{"compound": "[Au(OH)(H2O)3]2+ (solvent: water)", "system": "singlet square-planar complex", "method": "ωB97M-V/SMD//B3LYP-D4 with no outer waters", "Wiberg bond order of the Au–hydroxide bond": 0.64, "minimum gold–water Wiberg bond index": 0.27, "WBI_max(Au–OH₂)": 0.38}